First-principles data

beta-Si3N4 (space group P63/m), Ge on Si's site, net spin 1 μB at charge -1 and 0 μB at charge -2; HSE06 (remark: one charge is never the lowest (negative U); it has rearranged away from the named sites; such values missed their lab check); energy released on relaxing charge state -1 from the equilibrium geometry of charge state -2 to its own 1.79 eV; energy released on relaxing charge state -2 from the equilibrium geometry of charge state -1 to its own 2.68 eV
low quartz (SiO2), C-on-O substitution, total spin moment of 1 μB in the -1 charge state and 0 μB in the -2 charge state; HSE06 (remark: such values missed their lab check); energy released on relaxing charge state -1 from the equilibrium geometry of charge state -2 to its own 1.74 eV; energy released on relaxing charge state -2 from the equilibrium geometry of charge state -1 to its own 2.37 eV
o-HfO2 (space group Pca2_1), Hf vacancy, total spin moment of 0 μB in the 0 charge state and 1 μB in the -1 charge state; HISS (remark: the same atoms are lower as another defect; a lower electronic state was found; such values missed their lab check); energy released on relaxing charge state 0 from the equilibrium geometry of charge state -1 to its own 3.08 eV; energy released on relaxing charge state -1 from the equilibrium geometry of charge state 0 to its own 4.59 eV
Si, Zr interstitial, total spin moment of 3 μB in the +1 charge state and 2 μB in the 0 charge state; r2SCAN (remark: the spin is unsure; such values missed their lab check); energy released on relaxing charge state +1 from the equilibrium geometry of charge state 0 to its own 0.05 eV; SHR in charge state +1, from the geometry of charge state 0 1.7; accepting-mode phonon energy ħΩ for charge state +1, along the +1/0 configuration coordinate 28 meV; energy released on relaxing charge state 0 from the equilibrium geometry of charge state +1 to its own 0.04 eV; SHR in charge state 0, from the geometry of charge state +1 1.6; accepting-mode phonon energy ħΩ for charge state 0, along the +1/0 configuration coordinate 28 meV
3C-SiC (space group F-43m), Ni-on-Si substitution, total spin moment of 2 μB in the 0 charge state and 3 μB in the -1 charge state; r2SCAN (remark: such values missed their lab check); energy released on relaxing charge state 0 from the equilibrium geometry of charge state -1 to its own 0.24 eV; SHR in charge state 0, from the geometry of charge state -1 3.6; accepting-mode phonon energy ħΩ for charge state 0, along the 0/-1 configuration coordinate 53 meV; energy released on relaxing charge state -1 from the equilibrium geometry of charge state 0 to its own 0.26 eV; SHR in charge state -1, from the geometry of charge state 0 3.8; accepting-mode phonon energy ħΩ for charge state -1, along the 0/-1 configuration coordinate 57 meV
GaN, H interstitial next to a N vacancy, total spin moment of 0 μB in the +2 charge state and 1 μB in the +1 charge state; r2SCAN (remark: one charge is never the lowest (negative U); such values missed their lab check); energy released on relaxing charge state +2 from the equilibrium geometry of charge state +1 to its own 1.19 eV
ZnGaInO4 (space group P2/m), Se-on-O substitution, ordered cation arrangement, at the O site with 2 Ga and 2 Zn nearest neighbours, mean distance 2.03 Å, net magnetization 1 μB in charge state +3 and 0 μB in charge state +2, metastable structure in charge state +3; HISS (remark: one charge is never the lowest (negative U); such values missed their lab check); energy released on relaxing charge state +3 from the equilibrium geometry of charge state +2 to its own 0.99 eV; SHR in charge state +3, from the geometry of charge state +2 45; accepting-mode phonon energy ħΩ for charge state +3, along the +3/+2 configuration coordinate 18 meV; energy released on relaxing charge state +2 from the equilibrium geometry of charge state +3 to its own 1.47 eV; SHR in charge state +2, from the geometry of charge state +3 66; accepting-mode phonon energy ħΩ for charge state +2, along the +3/+2 configuration coordinate 19 meV